Calculated properties

ZrNbCN (Pmma), +1% biaxial strain in the (001) plane by GGA-PBEsol -> reflectance (589 nm) 36.08 %, n(589 nm) 2.469, extinction coefficient at 589 nm 1.849, n(193 nm) 2.107, extinction coefficient at 193 nm 2.279
MgCd5S3Te3 (P3m1) by r²SCAN -> volume per atom 30 Å^3/atom
rhombohedral Pb2Mg2S3Se (R3m) by MACE-MPA-0+D3(BJ) (machine-learned potential) -> lowest Γ-point phonon frequency excluding acoustic modes (imaginary reported as negative) 38.06 1/cm
PtLi (Pmmn) by RPA@r2SCAN (remark: doubtful: it includes the strain energy of another functional's geometry) -> ΔHf -0.4 eV/atom